Computed values

With DFT-r2SCAN, we obtain for the (110) facet of Pd$_8$Pu in #139 a work function φ of 4.82 eV.

Calculations on the (01$\bar{2}$) facet of CoNi$_7$Si$_8$ in #2 (without spin polarization) with DFT-PBEsol yield a work function φ of 4.66 eV.

Calculations on LiO$_2$RbSn in #12 with the RPA on parting layers (on PBEsol's orbitals, with r²SCAN+rVV10's spacing and relaxation) yield an ACFDT-RPA exfoliation energy E$_{exf}$ of 24.4 meV Å⁻².

Calculations on BaMo6Te3S3 in P-6 with r²SCAN+rVV10 yield a calculated density of 6.14 g/cm3, a ΔE vs. competing phases of 24 meV/atom, an atomization energy per atom of 4.98 eV per atom and a N(E$_F$) of 0.01 per eV per atom.

Calculations on Ga$_2$MnNi$_9$ in #123 with DFT-r2SCAN yield a computed energy band gap of 0.00 eV.

Calculations on O$_4$PbZr in #65 with r²SCAN's harmonic phonons yield a fixed-lattice zero-point renormalisation (ZPR) of the bandgap using r2SCAN phonons of -285 meV and a phonon-induced bandgap shift ΔE$_g$ at T = 300 K (r2SCAN phonons, no thermal expansion) of -327 meV.

Calculations on Nb2Fe3Co in P63/mmc with DFT-PBEsol (remark: the magnetic order is undecided) yield a magnetization M of 0.00 μ_B/atom.

Calculations on Cu2CdSnTe4 in I-4 with DFT-r2SCAN yield a shear modulus μ of 21 GPa and a Young's modulus of 54 GPa.

Calculations on the (102) facet of famatinite-type Ga$_{0.75}$Al$_{0.25}$As with DFT-r2SCAN yield an ionization energy of 5.29 eV.

Calculations on Pt5Cd in Cmmm with r²SCAN+rVV10 yield a bulk modulus B$_0$ of 241 GPa.

With DFT-r2SCAN, we obtain for BC$_3$Ti$_8$ in #166 (without spin polarization) an enthalpy of formation of -0.63 eV per atom.

Calculations on Br on S's site in Cd3BeS4 in I-42m with a hydrogen-like model (on r²SCAN's band mass) (remark: a hydrogen-like estimate) yield a Br donor level below the conduction band minimum of 0.04 eV and an ionization energy of the deepest defect level, measured from the nearer band edge of 0.04 eV.